- ordered Hf0.5Zr0.5O2 [Pc], -1.5% biaxial strain parallel to (001): PBEsol mean atomic volume 10.8 Å³/atom